Cu2Al in I4/mmm, no. 139
functional: SOGGA11
volume: 13.4 Å³/atom